DFT results

LaNiAl in P21/c, Sn substituting for Al, 1 in 8 by MS-B86bl -> near-Fermi-level density of states (DOS, window half-width ≈ 0.4 eV) 0.583 states/eV per atom
Mg5PrY2 in Fmmm by DFT (PBEsol) -> near-Fermi-level density of states (DOS, window half-width ≈ 0.4 eV) 1.439 states/eV per atom, degree of spin polarisation around EF 41.57 %, largest local spin magnetic moment μ_spin 2.108 Bohr magnetons
Ti5Sn3O in #193, O_i⁰ defect, 36-atom cell by r2SCAN+D3(BJ)-ATM -> near-Fermi-level density of states (DOS, window half-width ≈ 0.4 eV) 0.614 states/eV per atom
In2Ga13Al9N15P9 in #8, middle pair by r2SCAN meta-GGA -> near-Fermi-level density of states (DOS, window half-width ≈ 0.4 eV) 0.054 states/eV per atom